* LiSbBr6 (space group No. 148): HSEsol computed energy gap 2.0 eV
* Mn2ReN3 (space group P63/mmc): r²SCAN density ρ 8.87 g cm⁻³, E_coh 5.12 eV/atom, electronic density of states at the Fermi level N(EF) 0.08 per eV per atom
* K2Au3Sb2 (space group No. 156): r2SCAN+rVV10 density ρ 6.52 g cm⁻³, E_coh 3.01 eV/atom
* β-CsCrI3: GGA-PBE E_form -0.8 eV/atom
* W2OsB2 (space group Cmmm), no spin: r²SCAN volume 11 Å^3/atom
* LiAl(SO4)2 (space group No. 8): PBE0 volume 12 Å^3/atom
* K5Ni2F12 (space group No. 160): r2SCAN+U volume 16 Å^3/atom
* CoMnFeO4 (space group No. 62): r2SCAN+U density ρ 5.15 g cm⁻³, energy above the convex hull of competing phases 25 meV atom⁻¹
* (103) YAu2Si2 surface (space group No. 139): r²SCAN specific surface energy 0.9 J m⁻²
* Li2PdGe (space group No. 216): GGA-PBE E_form -0.6 eV/atom
* In3SbSeS2 (space group No. 156): HSE computed energy gap 0.2 eV
* Cd2SiTe4 (space group No. 121): HSEsol volume 33 Å^3/atom
* HgTh2N2S2 (space group No. 12): r2SCAN+rVV10 energy above the convex hull of competing phases 90 meV atom⁻¹
* Na5AuAs2 (space group No. 166): r2SCAN+rVV10 computed direct gap Eg^dir 1.20 eV
* ScB3C (space group No. 65): r²SCAN shear modulus 122 GPa, Young's modulus 294 GPa
* Tl2TeSe4 (space group No. 63): r2SCAN+rVV10 volume 29 Å^3/atom
* RuVO4 (space group No. 65): GGA-PBE shear modulus 110 GPa, Young's modulus 286 GPa
* CrSCl (space group No. 59), start: r²SCAN: DFT (r2SCAN) energy gap Eg of the r²SCAN calculation used as input to G₀W₀ 1.04 eV
* Ca3Ni4Ga4 (space group No. 217): r2SCAN+rVV10 volume 18 Å^3/atom
* Ta2CAs (space group No. 194): r²SCAN shear modulus 109 GPa, Young's modulus 281 GPa
* Na11Mn8(PO4)P8 (space group No. 3): r²SCAN volume 18 Å^3/atom
* KLuO2 (space group No. 166): r²SCAN net spin moment 0.0 μB/atom
* LiSi2B (space group No. 122): GGA-PBE net spin moment 0.0 μB/atom
* Ni2Be12C3 (space group I4/mmm): r²SCAN density ρ 3.42 g cm⁻³, energy above the convex hull of competing phases 34 meV atom⁻¹, E_coh 4.83 eV/atom, electronic density of states at the Fermi level N(EF) 0.08 per eV per atom